DFT results

Crystal	Space group	Case	Functional	Remark	Result
gallium nitride (GaN)	-	Be_Ga, net spin 1 μB at charge 0 and 0 μB at charge -1	HSE06 + one-dimensional multiphonon theory	this level is far from its measurements; from an extrapolated curve; other routes probably dominate; such values missed their lab check badly, and real capture can be far faster	direct multiphonon hole capture cross-section at room temperature, charge state -1 1e-17 cm²; direct multiphonon hole capture cross-section at 150 K, charge state -1 7.5e-18 cm²; direct multiphonon hole capture cross-section at 450 K, charge state -1 1.3e-17 cm²; hole trapping coefficient at room temperature via direct multiphonon emission, trap charge state -1 prior to capture 1e-10 cm³/s; E_a(σ_p) near 300 K, q = -1 before capture 0.02 eV
monoclinic HfO2	P21/c	S on O's site, on the O site with 3 Hf neighbours at a mean 2.08 Å, net spin 0 μB at charge 0 and 1 μB at charge -1	HSE06 + one-dimensional multiphonon theory	from an extrapolated curve; near or past the s-wave limit, so it only shows fast capture; such values missed their lab check badly, and real capture can be far faster	direct nonradiative multiphonon electron capture cross section at room temperature, initial charge state 0 2.7e-15 cm²; direct nonradiative multiphonon electron capture cross section at T = 150 K, initial charge state 0 8.5e-16 cm²; direct nonradiative multiphonon electron capture cross section at T = 450 K, initial charge state 0 5.2e-15 cm²; electron trapping coefficient at room temperature via direct multiphonon emission, trap charge state 0 prior to capture 2.6e-08 cm³/s; activation energy of the electron capture cross-section near 300 K, charge state 0 0.05 eV
monoclinic gallium oxide	-	Ga_i, net spin 0 μB at charge +3 and 1 μB at charge +2	DD-r2SCAN + one-dimensional multiphonon theory with HSE06 coupling	one charge is never the lowest (negative U); from an extrapolated curve; near or past the s-wave limit, so it only shows fast capture; such values missed their lab check badly, and real capture can be far faster	direct nonradiative multiphonon electron capture cross section at room temperature, initial charge state +3 1.6e-11 cm²
IGZO (InGaZnO4)	P2/m	Al_Ga–V_O, with its cations ordered, on the O site with 1 Ga + 3 In neighbours at a mean 2.15 Å, net spin 0 μB at charge +2 and 1 μB at charge +1	HSE06 + one-dimensional multiphonon theory	one charge is never the lowest (negative U); the pair isn't bound at some charges; from an extrapolated curve; near or past the s-wave limit, so it only shows fast capture; such values missed their lab check badly, and real capture can be far faster	direct nonradiative multiphonon electron capture cross section at room temperature, initial charge state +2 8.9e-14 cm²; direct nonradiative multiphonon electron capture cross section at T = 150 K, initial charge state +2 1.4e-14 cm²; direct nonradiative multiphonon electron capture cross section at T = 450 K, initial charge state +2 1.8e-13 cm²; electron trapping coefficient at room temperature via direct multiphonon emission, trap charge state +2 prior to capture 2.1e-06 cm³/s; activation energy of the electron capture cross-section near 300 K, charge state +2 0.05 eV
silicon (Si)	-	C_i–H_i, net spin 1 μB at charge 0 and 0 μB at charge -1	r2SCAN + one-dimensional multiphonon theory with HSE06 coupling	one charge would lose its carrier to a band; such values missed their lab check badly, and real capture can be far faster	direct nonradiative multiphonon electron capture cross section at room temperature, initial charge state 0 9.4e-16 cm²
4H-silicon carbide	-	Pt_i, net spin 1 μB at charge +1 and 0 μB at charge 0	HSE06 + one-dimensional multiphonon theory	depends on where the coupling is taken; such values missed their lab check badly, and real capture can be far faster	direct multiphonon hole capture cross-section at room temperature, charge state 0 1.6e-16 cm²; direct multiphonon hole capture cross-section at 150 K, charge state 0 1.7e-16 cm²; direct multiphonon hole capture cross-section at 450 K, charge state 0 1.9e-16 cm²; hole trapping coefficient at room temperature via direct multiphonon emission, trap charge state 0 prior to capture 1.5e-09 cm³/s; E_a(σ_p) near 300 K, q = 0 before capture 0.00 eV
low quartz (silica)	-	Sb_Si, net spin 1 μB at charge 0 and 0 μB at charge -1, in a metastable form at charge 0	r2SCAN + one-dimensional multiphonon theory with HSE06 coupling	other routes probably dominate; such values missed their lab check badly, and real capture can be far faster	direct multiphonon hole capture cross-section at room temperature, charge state -1 8.2e-20 cm²
sinoite (disilicon dinitride oxide)	-	Al_Si, net spin 2 μB at charge +1 and 1 μB at charge 0	HSE06 + one-dimensional multiphonon theory	the carrier changes its orbital on the way; from an extrapolated curve; near or past the s-wave limit, so it only shows fast capture; such values missed their lab check badly, and real capture can be far faster	direct multiphonon hole capture cross-section at room temperature, charge state 0 1.4e-16 cm²; direct multiphonon hole capture cross-section at 150 K, charge state 0 3.7e-17 cm²; direct multiphonon hole capture cross-section at 450 K, charge state 0 3.9e-16 cm²; hole trapping coefficient at room temperature via direct multiphonon emission, trap charge state 0 prior to capture 1.1e-09 cm³/s; E_a(σ_p) near 300 K, q = 0 before capture 0.07 eV
beta-silicon nitride	-	Ti_i, net spin 3 μB at charge +1 and 2 μB at charge 0	r2SCAN + one-dimensional multiphonon theory with HSE06 coupling	one charge is never the lowest (negative U); the carrier changes its orbital on the way; from an extrapolated curve; other routes probably dominate; such values missed their lab check badly, and real capture can be far faster	direct nonradiative multiphonon electron capture cross section at room temperature, initial charge state +1 6.5e-18 cm²
bixbyite indium oxide	-	Bi_In, on the In site with 6 O neighbours at a mean 2.19 Å, net spin 1 μB at charge +1 and 0 μB at charge 0	DD-r2SCAN + one-dimensional multiphonon theory with HSE06 coupling	the host also self-traps holes; such values missed their lab check badly, and real capture can be far faster	direct multiphonon hole capture cross-section at room temperature, charge state 0 9.5e-23 cm²
baddeleyite (zirconia)	-	Mo_Zr, net spin 2 μB at charge 0 and 3 μB at charge -1	r2SCAN + one-dimensional multiphonon theory with HSE06 coupling	from an extrapolated curve; such values missed their lab check badly, and real capture can be far faster	direct nonradiative multiphonon electron capture cross section at room temperature, initial charge state 0 4.4e-16 cm²
wurtzite zinc oxide	-	potassium atom occupying a zinc lattice site, spin state with total moment 1 μB for defect charge 0 and 0 μB for defect charge -1	HSE06 + one-dimensional multiphonon theory	such values missed their lab check badly, and real capture can be far faster	direct nonradiative multiphonon electron capture cross section at room temperature, initial charge state 0 1.9e-20 cm²; direct nonradiative multiphonon electron capture cross section at T = 150 K, initial charge state 0 4.1e-22 cm²; direct nonradiative multiphonon electron capture cross section at T = 450 K, initial charge state 0 2.1e-19 cm²; electron trapping coefficient at room temperature via direct multiphonon emission, trap charge state 0 prior to capture 4.4e-13 cm³/s; activation energy of the electron capture cross-section near 300 K, charge state 0 0.16 eV